DFT results

Calculations on PdTeO4 (space group P2_1/c, #14) with r²SCAN yield an electrons per atom (filled shells, O 2p) of 4.9 and a band centre from the valence band top (filled shells, O 2p) of -4.31 eV. With r²SCAN, we obtain for intermetallic BaPd3Sn (space group Imma, #74) an electrons per atom (filled shells, Sn 5p) of 2.9 and a band centre from the Fermi level (filled shells, Sn 5p) of -2.88 eV.